When V2Al5 (space group P4/mbm) is calculated with GGA-PBEsol, the length of lattice vector a is 8.952 Å, the c-axis lattice parameter is 2.693 Å, the density is 3.643 g/cm³, the mean nearest-neighbor separation is 2.662 Å, the shortest Al–neighbor distance in the first coordination shell is 2.641 Å and the distance from aluminum to the furthest atom in its first coordination sphere is 2.925 Å.
We ran HSE06@PBE on a nanosheet of S3 Sb4 Se1 Te2 (remark: doubtful) and found that its CBM depth below vacuum is 4.26 eV.
We ran rVV10 on trigonal Mo1 Se4 W1 (space group P3m1) and found that its formation energy from the elements is -0.30 eV atom⁻¹.
We ran PET-OMat-S+D3(BJ) (machine-learned potential) on monoclinic Hf1 Pt1 Se4 (space group P2/m) ((100) biaxial strain, ε = -1%) and found that its total energy per atom referenced to zero strain is 1.466 meV per atom and its average in-plane stress (σxx + σyy)/2 (tensile > 0) is -1.078 GPa.